First-principles data

| compound | symmetry | system | method | remark | result |
|---|---|---|---|---|---|
| monoclinic HfO2 | - | Li-Sn pair (Li(i)–Sn(Hf)), charge 0, spin 1/2, about C1 symmetry, nucleus: O with 3 Hf at 2.11 to 2.24 Å and 1 Sn at 2.20 Å, 2.2 Å from the atom with the most spin | r2SCAN on HSE06 geometries | this charge is never the stable one | quadrupole coupling eQVzz/h of ¹⁷O -1.80 MHz; net spin on the atom (in its Voronoi cell) 0.059 electrons |
| amorphous Ga-Zn oxide (Ga:Zn = 5:1) | - | O atom (bonded to 3 Ga; to 3 Ga and 1 Zn without the defect; 2.09 Å from the defect) at an O vacancy (charge +2; the missing O was bonded to 3 Ga; nearest metals Ga at 1.8 Å, Ga at 2.4 Å, Ga at 2.6 Å, Ga at 2.9 Å and Ga at 3.3 Å) | HSE06 on r2SCAN geometries | such values missed their lab check; a learned potential made the glass; includes a lasting rearrangement of the glass | quadrupole coupling C_Q of ¹⁷O 6.23 MHz |
| ZrBaO3 | Pm-3m, #221 | cubic perovskite structure, stretched along [111] with the remaining stresses relaxed to zero | DFT (r2SCAN) | past the first instability in r2SCAN | true tensile stress (at 7.5% tensile strain) 15.5 GPa; true tensile stress (at 10% tensile strain) 19.9 GPa; true tensile stress (at 12.5% tensile strain) 24.0 GPa; true tensile stress (at 15% tensile strain) 27.9 GPa; true tensile stress (at 17.5% tensile strain) 31.4 GPa; true tensile stress (at 20% tensile strain) 34.7 GPa |
| SiH3(NMe2) adsorbed on Ge(100)-(2×1), with one SH and one H on each dimer, and every SH on the same side of the row | - | coverage 0.78 per nm², reacted: SiC2H10N (with H from the surface, unbound) | ωB97M-V//r2SCAN+rVV10 | not checked against measurements; other products may be lower | reactive adsorption energy from the gas (negative if exothermic) -0.43 eV |
| reaction Ru(cymene)(chd)* → Ru(chd)* + cymene* on Ru(0001) precovered with 3.8 NH per nm² | - | 1.59 nm² cell, chd: 1,3-cyclohexadiene, cymene: p-cymene | r2SCAN+rVV10//rev-vdW-DF2 | the same calculation in rev-vdW-DF2 missed its lab check on clean surfaces' barriers; any barrier to entering the layer is left out; DFT didn't follow the whole path; the saddle is mainly another motion than the bond's breaking | energy of the transition state relative to the gas-phase reactant -0.40 eV |
| diffusion of the pair of substitutional S and a vacancy on Cu sites along the Σ5 (310)[001] symmetric tilt grain boundary in θ-CuAl2 | - | - | RPBE | not checked against measurements; the defect's lowest form includes an antisite, and might come apart | segregation energy from the same defect in bulk CuAl2 (negative if bound) -0.79 eV |
| AlN | - | Li-B pair (Li(Al)–B(Al)), q = -2 | DFT (r2SCAN) | - | Bader charge of N (one atom 3.4 Å from the defect's centre) -2.35 e; Bader charge of Al (mean over 2 atoms 3.4 Å from the defect's centre) 2.40 e; Bader charge of Al (mean over 3 atoms 4.0 Å from the defect's centre) 2.39 e; Bader charge of Al (one atom 4.1 Å from the defect's centre) 2.40 e |
| vertically stacked bilayer of ZrSSe over ZrSe2 (ZrSSe ordered Se-Zr-S from below) in AbC CbA stacking | - | stacking sequence read from the bottom up, capital letters denote anions, lattice-matched by strain | rev-vdW-DF2 | not checked against measurements | electrostatic potential step (vacuum above minus below) 72.5 mV |
| Si3H8* → SiH3SiHSiH3* + H* on Cl-precovered, Si-terminated tetragonal WSi2(112) (8.0 Cl/nm²) | - | slab area 1.24 × 10⁻¹⁴ cm² per cell | harmonic transition-state theory on r2SCAN+rVV10//rev-vdW-DF2 | the same calculation in rev-vdW-DF2 missed its lab check on clean surfaces' barriers; the layer has a lower arrangement that the search missed; the surface itself rearranges; counts from the reactant's rearranged layer; the top may be too high, as its layer is in a higher form than the reactant's; may include a further rebuilding of the surface | log10 of the reaction probability per collision from the gas (300 °C, if the layer doesn't block it) -16.0 |
| amorphous Ga-Zn mixed oxide with a molar Ga-to-Zn ratio of 1:5 | - | Ga atom (bonded to 4 O; 3.16 Å from the defect) at an O vacancy holding one H (charge -1; as H on metal; the missing O was bonded to 1 Ga and 3 Zn; nearest metals Ga at 1.6 Å, Zn at 1.8 Å, Zn at 2.1 Å, Zn at 2.7 Å and Ga at 3.2 Å) | HSE06 on r2SCAN geometries | such values missed their lab check; a learned potential made the glass; metals trap two of the electrons, and in HSE06 such forms are almost never as stable as charge +1 | quadrupole coupling C_Q of ⁷¹Ga 17.3 MHz |
| Ir atom inserted into amorphous CaMgSi2O6 | - | net charge +3, mean of per-cell minimum-energy sites | DFT (r2SCAN) | a learned potential made the glass | Bader charge of Ir 1.35 e; net spin moment 0.0 μB |
| α-quartz SiO2(10-10) with 7.6 vicinal silanols per nm² | - | etch step (*O)2Si(OH)2 + H2O(g) → (*O)Si(OH)3 + *OH (H2O breaking the Si-O back bond, with a neighbouring group of the surface as the proton's relay; once the site has reacted with 1 H2O), 1.31 nm² cell | r2SCAN+rVV10 | - | zero-point correction to the activation barrier (from the adsorbed state) -0.10 eV; zero-point correction to the transition-state energy (relative to the separated reactants) 0.00 eV; zero-point correction to the adsorption energy before reaction 0.11 eV; zero-point correction to the reaction energy (from the separated reactants to the product) 0.08 eV |